First-principles data

1. C14H15ClN2OPd (P-1): r2SCAN+rVV10 electron effective mass for density of states calculations 7.4 mₑ, 300 K effective density of conduction-band states NC 5.1e+20 per cm³, splitting between the lowest and second-lowest conduction bands 0.14 eV, valence-band hole effective mass 32 mₑ, effective hole mass for density of states calculations 12 mₑ, valence band effective density of states Nv at 300 K 1.1e+21 per cm³
2. RbCdMoF6 (Imma, orthorhombic): r2SCAN+U electron effective mass for density of states calculations 0.62 mₑ, 300 K effective density of conduction-band states NC 1.2e+19 per cm³, separation between the lowest conduction band and the next one of the same spin 1.31 eV, effective hole mass for density of states calculations 21 mₑ, valence band effective density of states Nv at 300 K 2.4e+21 per cm³, ΔE to next VB (same spin) 0.15 eV
3. Ag3PO4 (R3c): r2SCAN electron effective mass for density of states calculations 0.55 mₑ, 300 K effective density of conduction-band states NC 1e+19 per cm³, splitting between the lowest and second-lowest conduction bands 3.23 eV, valence-band hole effective mass 2.0 mₑ, effective hole mass for density of states calculations 4.4 mₑ, valence band effective density of states Nv at 300 K 2.3e+20 per cm³
4. ordered Sn0.8Ge0.2Se (I4, tetragonal): r2SCAN+rVV10 electron effective mass for density of states calculations 1.7 mₑ, 300 K effective density of conduction-band states NC 5.5e+19 per cm³, splitting between the lowest and second-lowest conduction bands 0.35 eV, valence-band hole effective mass 0.25 mₑ, effective hole mass for density of states calculations 1.2 mₑ, valence band effective density of states Nv at 300 K 3.4e+19 per cm³
5. Cs4Ca3F10 (I4/mmm, tetragonal): r2SCAN electron effective mass for density of states calculations 0.63 mₑ, 300 K effective density of conduction-band states NC 1.3e+19 per cm³, splitting between the lowest and second-lowest conduction bands 0.35 eV, valence-band hole effective mass 4.4 mₑ, effective hole mass for density of states calculations 9.3 mₑ, valence band effective density of states Nv at 300 K 7.1e+20 per cm³
6. Ba2Nb2O7 (Cmc21, orthorhombic): r2SCAN electron effective mass for density of states calculations 1.8 mₑ, 300 K effective density of conduction-band states NC 6e+19 per cm³, splitting between the lowest and second-lowest conduction bands 0.06 eV, valence-band hole effective mass 3.4 mₑ, effective hole mass for density of states calculations 10 mₑ, valence band effective density of states Nv at 300 K 8.2e+20 per cm³
7. CdBeSe2 (Cm, monoclinic): r2SCAN electron effective mass for density of states calculations 0.18 mₑ, 300 K effective density of conduction-band states NC 2e+18 per cm³, splitting between the lowest and second-lowest conduction bands 0.80 eV, valence-band hole effective mass 0.51 mₑ, effective hole mass for density of states calculations 1.0 mₑ, valence band effective density of states Nv at 300 K 2.6e+19 per cm³
8. LaScGeO5 (C2/c, monoclinic): r2SCAN electron effective mass for density of states calculations 0.56 mₑ, 300 K effective density of conduction-band states NC 1.1e+19 per cm³, splitting between the lowest and second-lowest conduction bands 0.56 eV, valence-band hole effective mass 1.9 mₑ, effective hole mass for density of states calculations 2.8 mₑ, valence band effective density of states Nv at 300 K 1.1e+20 per cm³
9. CsMnSb (P4/nmm, tetragonal): r2SCAN+rVV10 electron effective mass for density of states calculations 0.53 mₑ, 300 K effective density of conduction-band states NC 9.6e+18 per cm³, separation between the lowest conduction band and the next one of the same spin 0.01 eV, valence-band hole effective mass 0.83 mₑ, effective hole mass for density of states calculations 2.5 mₑ, valence band effective density of states Nv at 300 K 9.6e+19 per cm³
10. Cs2TlTcCl6 (Fm-3m, cubic): r2SCAN+rVV10 electron effective mass for density of states calculations 10 mₑ, 300 K effective density of conduction-band states NC 8.4e+20 per cm³, separation between the lowest conduction band and the next one of the same spin 0.00 eV, valence-band hole effective mass 15 mₑ, effective hole mass for density of states calculations 12 mₑ, valence band effective density of states Nv at 300 K 1e+21 per cm³
11. Zn(NH3)CO3 (Pna21, orthorhombic): r2SCAN+rVV10 electron effective mass for density of states calculations 0.61 mₑ, 300 K effective density of conduction-band states NC 1.2e+19 per cm³, splitting between the lowest and second-lowest conduction bands 1.51 eV, valence-band hole effective mass 4.8 mₑ, effective hole mass for density of states calculations 4.4 mₑ, valence band effective density of states Nv at 300 K 2.3e+20 per cm³
12. beta-CdP2O6: r2SCAN electron effective mass for density of states calculations 0.53 mₑ, 300 K effective density of conduction-band states NC 9.8e+18 per cm³, splitting between the lowest and second-lowest conduction bands 1.65 eV, valence-band hole effective mass 7.3 mₑ, effective hole mass for density of states calculations 11 mₑ, valence band effective density of states Nv at 300 K 8.9e+20 per cm³
13. Sr4SbTe2Br (I4/mmm, tetragonal): r2SCAN+rVV10 electron effective mass for density of states calculations 0.75 mₑ, 300 K effective density of conduction-band states NC 1.6e+19 per cm³, splitting between the lowest and second-lowest conduction bands 0.00 eV, valence-band hole effective mass 0.60 mₑ, effective hole mass for density of states calculations 0.95 mₑ, valence band effective density of states Nv at 300 K 2.3e+19 per cm³
14. beta-BaZr(PO4)2: r2SCAN electron effective mass for density of states calculations 1.0 mₑ, 300 K effective density of conduction-band states NC 2.6e+19 per cm³, splitting between the lowest and second-lowest conduction bands 0.46 eV, valence-band hole effective mass 7.6 mₑ, effective hole mass for density of states calculations 18 mₑ, valence band effective density of states Nv at 300 K 2e+21 per cm³
15. Nd2Te3 (Pnma, orthorhombic): r2SCAN+rVV10 electron effective mass for density of states calculations 0.38 mₑ, 300 K effective density of conduction-band states NC 5.9e+18 per cm³, splitting between the lowest and second-lowest conduction bands 0.63 eV, valence-band hole effective mass 0.59 mₑ, effective hole mass for density of states calculations 0.72 mₑ, valence band effective density of states Nv at 300 K 1.5e+19 per cm³
16. LiMo2O5(AsO4) (Pmmn, orthorhombic): r2SCAN electron effective mass for density of states calculations 4.4 mₑ, 300 K effective density of conduction-band states NC 2.3e+20 per cm³, splitting between the lowest and second-lowest conduction bands 0.00 eV, valence-band hole effective mass 3.4 mₑ, effective hole mass for density of states calculations 7.8 mₑ, valence band effective density of states Nv at 300 K 5.5e+20 per cm³
17. Sr2ZnAs2 (Cmc21, orthorhombic): r2SCAN+rVV10 electron effective mass for density of states calculations 0.16 mₑ, 300 K effective density of conduction-band states NC 1.5e+18 per cm³, splitting between the lowest and second-lowest conduction bands 0.80 eV, valence-band hole effective mass 0.42 mₑ, effective hole mass for density of states calculations 0.53 mₑ, valence band effective density of states Nv at 300 K 9.8e+18 per cm³
18. CsLiCdP2O7 (Pmc21, orthorhombic): r2SCAN electron effective mass for density of states calculations 0.57 mₑ, 300 K effective density of conduction-band states NC 1.1e+19 per cm³, splitting between the lowest and second-lowest conduction bands 0.64 eV, valence-band hole effective mass 12 mₑ, effective hole mass for density of states calculations 8.0 mₑ, valence band effective density of states Nv at 300 K 5.7e+20 per cm³
19. Hg2SeO2F2 (P2/c): r2SCAN+rVV10 electron effective mass for density of states calculations 4.3 mₑ, 300 K effective density of conduction-band states NC 2.2e+20 per cm³, splitting between the lowest and second-lowest conduction bands 0.00 eV, valence-band hole effective mass 1.9 mₑ, effective hole mass for density of states calculations 2.4 mₑ, valence band effective density of states Nv at 300 K 9.4e+19 per cm³
20. Ca11AlSb9 (Iba2): r2SCAN+rVV10 electron effective mass for density of states calculations 3.0 mₑ, 300 K effective density of conduction-band states NC 1.3e+20 per cm³, splitting between the lowest and second-lowest conduction bands 0.00 eV, valence-band hole effective mass 0.51 mₑ, effective hole mass for density of states calculations 1.1 mₑ, valence band effective density of states Nv at 300 K 3.1e+19 per cm³
21. KNaSe5 (Cm, monoclinic): r2SCAN+rVV10 electron effective mass for density of states calculations 0.99 mₑ, 300 K effective density of conduction-band states NC 2.5e+19 per cm³, splitting between the lowest and second-lowest conduction bands 0.42 eV, valence-band hole effective mass 0.43 mₑ, effective hole mass for density of states calculations 0.51 mₑ, valence band effective density of states Nv at 300 K 9.2e+18 per cm³
22. Cs2AgLuCl6 (Fm-3m): r2SCAN+rVV10 electron effective mass for density of states calculations 0.37 mₑ, 300 K effective density of conduction-band states NC 5.5e+18 per cm³, splitting between the lowest and second-lowest conduction bands 0.60 eV, valence-band hole effective mass 1.2 mₑ, effective hole mass for density of states calculations 8.9 mₑ, valence band effective density of states Nv at 300 K 6.7e+20 per cm³
23. AgInSeS (Cc, monoclinic): r2SCAN+rVV10 electron effective mass for density of states calculations 0.10 mₑ, 300 K effective density of conduction-band states NC 8.5e+17 per cm³, splitting between the lowest and second-lowest conduction bands 2.12 eV, valence-band hole effective mass 0.62 mₑ, effective hole mass for density of states calculations 0.72 mₑ, valence band effective density of states Nv at 300 K 1.5e+19 per cm³
24. Th2O(PO4)2 (Cmce, orthorhombic): r2SCAN electron effective mass for density of states calculations 3.8 mₑ, 300 K effective density of conduction-band states NC 1.8e+20 per cm³, splitting between the lowest and second-lowest conduction bands 0.00 eV, valence-band hole effective mass 3.9 mₑ, effective hole mass for density of states calculations 4.8 mₑ, valence band effective density of states Nv at 300 K 2.6e+20 per cm³